Computed values

## GeSi5 (Imm2), (100) surface, 7.7 Å film, hydrogen-capped
WC results
ionization potential (IP): 4.6 eV

## CuAu2 (C2/c, #15)
DFT (LDA) results
remark: doubtful: it includes the strain energy of another functional's geometry
formation energy from the elements: 0.0 eV per atom